HSE gives a (100) slab of MgCdSSe in Pmn2_1 (film thickness 8.3 Å) an average distance from each atom to its closest neighbor of 2.462 angstrom, a slab thickness d between the centres of the outermost atoms of 6.938 angstrom and a shortest interatomic distance of 2.364 angstrom.

MACE-MPA-0 (machine-learned potential) gives the (100) surface of Ni4Au2Sn7 in C2/m (6.6 Å film) a γ_surf of 0.74 J m-2.

PET-OMAD-S (machine-learned potential) gives LiTlHgTe2 in C2/m (remark: without LO-TO splitting) a highest Γ-point phonon frequency of 298 1/cm.

HSE predicts that a neutral barium vacancy defect in K2BaThS4 in P2/m (32-atom cell, chemical potentials of the pure elements) (remark: doubtful: it includes the strain energy of another functional's geometry) has a ΔEf of 8.26 eV.

r²SCAN predicts that a (100) slab of ZrNb2C2 in Immm (film thickness 8.1 Å) has a workfunction of 3.37 eV.

MS-B86bl gives substitutional lithium on the magnesium site in CaMgAg4 in F-43m (1 out of 4) an energy of substitution of 0.05 eV.

PET-OMat-S (machine-learned potential) predicts that a neutral iron vacancy defect (site 3 of 3) in Fe2Ge3 in P-4c2 (40-atom simulation cell, Ge-rich chemical potentials) (remark: doubtful) has a ΔEf of 0.89 eV.

r²SCAN gives a neutral yttrium vacancy defect (site 2 of 2) in LaY3Te4 in Cmmm (32-atom simulation cell) an electronic density of states near the Fermi level (within about 0.4 eV) of 0.544 states/eV per atom.

LDA gives the neutral scandium self-interstitial in ScTi2Al4 in I4/mmm (28-atom simulation cell) an electronic density of states near the Fermi level (within about 0.4 eV) of 0.825 states/eV per atom.

GGA-PBEsol predicts that a (100) slab of SmSF in P4/nmm (film thickness 9.6 Å) has a γ_surf of 0.71 J m-2.

r²SCAN gives a (11-20) slab of Cu3Sn in P6_3/mmc (film thickness 8.2 Å) an average distance from each atom to its closest neighbor of 2.511 angstrom, a slab thickness d between the centres of the outermost atoms of 7.422 angstrom and a shortest interatomic distance of 2.423 angstrom.

r²SCAN+D3(BJ) gives BaCaPdAg in C2 an atomic volume of 28.3 A^3/atom.

rVV10 gives MnNiS4 in C2/m a net spin moment of 0.43 Bohr magnetons per atom.

HSEsol gives a (110) slab of YbIr in Pm-3m (film thickness 13.9 Å) (remark: doubtful) an electronic density of states near the Fermi level (within about 0.2 eV) of 1.161 states/eV per atom.

HSE predicts that Pt2CuZn in R-3m has an electronic density of states near the Fermi level (within about 0.2 eV) of 0.376 states/eV per atom and an average Fermi velocity of 8.792 10⁵ m/s.

EAM (force field) gives Ag6Al in C2/m a bulk elastic modulus of 99 GPa.